Calculated properties

* AlSbSiO<sub>6</sub> (space group P321): r2SCAN+rVV10 E<sub>f</sub> -2.52 eV per atom
* NiSbP (space group Cc): DFT (r2SCAN) E<sub>f</sub> -0.16 eV per atom
* TiTa2NbFe8Sn4 (space group P4/mmm): DFT (r2SCAN) E<sub>f</sub> -0.05 eV per atom
* MgHfPt<sub>2</sub>Sb<sub>2</sub> (space group Pmn2<sub>1</sub>): r2SCAN+rVV10 E<sub>f</sub> -0.58 eV per atom
* Cu<sub>2</sub>Zn<sub>2</sub>O<sub>3</sub> (space group P6<sub>3</sub>/mmc): DFT (r2SCAN) E<sub>f</sub> -0.95 eV per atom
* V<sub>3</sub>Ga<sub>2</sub>N (space group P4<sub>1</sub>32): DFT (r2SCAN) E<sub>f</sub> -0.69 eV per atom
* AuRuF<sub>7</sub> (space group P2<sub>1</sub>2<sub>1</sub>2<sub>1</sub>): r2SCAN+rVV10 E<sub>f</sub> -1.64 eV per atom
* MnZrSe<sub>3</sub> (space group P2<sub>1</sub>/m): r2SCAN+rVV10 E<sub>f</sub> -1.30 eV per atom
* MnTcF<sub>6</sub> (space group P2/c): DFT (r2SCAN) E<sub>f</sub> -2.64 eV per atom
* CsMnAs (space group P4/nmm): r2SCAN+rVV10 E<sub>f</sub> -0.68 eV per atom
* LaBi5O9 (space group Cm): r2SCAN+rVV10 E<sub>f</sub> -1.70 eV per atom
* Li<sub>2</sub>IrTeSe<sub>5</sub> (space group P2<sub>1</sub>/c): r2SCAN+rVV10 E<sub>f</sub> -0.60 eV per atom